Computed values

| Compound | Case | Theory | Remark | Result |
|---|---|---|---|---|
| polar o-Hf₀.₅Zr₀.₅O₂ co-doped on the cation sublattice with La (12.5%) and Nb (12.5%) | stress-free, one quasi-random Hf12Zr12La4Nb4O64 cell | r2SCAN+rVV10 | linear only in small fields | tr(ε^S)/3 (static, relative) 30.8; εaa(0) at fixed strain, a being the long axis 23.7; εb at fixed strain (static) 30.7; ε33^S (static, polar axis c) 38.1 |
| aqueous Si-O scission with HF₂⁻ as the etching species (Si(OH)₃-OSi(OH)₃ cluster for SiO₂) | 6 further explicit waters, etchant at 1 mol/L, associative path | ωB97M-V/SMD//B3LYP-D4 | this method missed its lab check | G(reactant complex) − G(separated reactants) at 25 °C 2.3 kJ/mol; ΔG of TS1 for Si-F bond formation at 25 °C with respect to the separate reactants 45.0 kJ/mol; Gibbs free energy change for forming the intermediate adduct from the separated reactants at 25 °C 19.7 kJ/mol; Gibbs free energy of TS2 (Si–O bond cleavage with H transfer) relative to the separated reactants at 25 °C 40.4 kJ/mol; free energy of the product complex with respect to the isolated reactants at 25 °C 6.8 kJ/mol |
| amorphous InGaZnO4 | O atom (bonded to 2 In, 1 Ga and 1 Zn; 2.80 Å from the defect) at interstitial H (charge -1; as a hydroxyl; nearest metals Ga at 2.5 Å, Ga at 2.7 Å, In at 2.7 Å, Zn at 2.7 Å and Ga at 2.8 Å) | LAK on r2SCAN geometries | such values missed their lab check; a learned potential made the glass; it may ionize in a larger cell; metals trap two of the electrons, and in HSE06 such forms are almost never as stable as charge +1; includes a lasting rearrangement of the glass | oxygen-17 quadrupolar coupling C_Q -1.92 MHz |
| α-cristobalite SiO₂(101) with a surface NH₂ density of 4.9 nm⁻² | band of the Si-N stretch of NH2 bonded to Si (mixed with the motion of the slab's own bonds; rock of NH2 bonded to Si; 2 modes per cell) at the reacting site before the step N-H* + HfCl4 → N-HfCl3* + HCl, 1.6 nm² cell | rev-vdW-DF2 | not checked against measurements; one of several forms of this termination | IIR per cell (E ⊥ surface) 69 km/mol |
| Si–N hydrolysis of SiH₂(NH₂)-NHSiH₃ (H-rich nitride/polysilazane cluster model) in pure water | 3 further explicit waters, in pure water, associative path | r2SCAN-D4/SMD//B3LYP-D4 | this method missed its lab check | free energy of the product complex with respect to the isolated reactants at 25 °C -41.7 kJ/mol |
| near-interfacial V_O in an amorphous HfO₂/Al₂O₃ bilayer, both layers amorphous | 3.1 Å into the amorphous Al2O3 from interface 2, at a site bonded to 3 Al | TASK | one site in one model; the defect moves or rebonds away from this site; not converged with the cell's size; a lower structure may be missing; the same calculation in HSE06 missed its lab check | thermodynamic transition level ε(+2/0) relative to the valence band maximum of amorphous HfO₂ 3.62 eV |
| fluorinated MgO(111) surface (13.1 bridging F/nm²) after substitution of 3.3 O/nm² with 2 F per O | reaction O(surface) + 2 HF(g) → 2 F(surface) + H2O(g), 0.92 nm² cell | r2SCAN+rVV10 | not checked against measurements; a rebuilt layer, which a real surface needn't reach | cumulative average reaction energy up to this coverage, starting from zero -1.39 eV; average reaction energy from 2.2 per nm² to this coverage -2.57 eV |
| B-Nb₂O₅ | Si at an interstitial site (Siᵢ) | DD-RSH-CAM | a lower state may be missing; a less sure level; this method missed its lab check on levels | ZPL energy for hole capture by the +3 charge state 3.77 eV; lattice reorganization energy λ (h⁺ capture, initial q = +3) 1.13 eV; mean phonon energy ħω for hole capture at q = +3 84 meV; HR factor S, lower limit (h⁺ capture, charge state +3) 13.5; classical barrier ΔEb for non-radiative hole capture in the +3 charge state 1.54 eV; vertical emission energy for radiative hole capture by the +3 state 2.64 eV |